{"compound": "CoCsNb₂O₇", "space_group": "Pmc2₁", "method": "PBE+U", "cell volume per atom [A^3/atom]": 14.3}
{"compound": "HfN₃NbZr", "space_group": "I4mm", "system": "-0.8% (001) biaxial strain", "method": "DFT-PBEsol", "density of states within about 0.2 eV of the Fermi energy [states/eV per atom]": 0.351, "energy difference ΔE with respect to the unstrained lattice [meV atom⁻¹]": 3.450, "mean in-plane stress σ_∥ (positive = tensile) [GPa]": -6.053}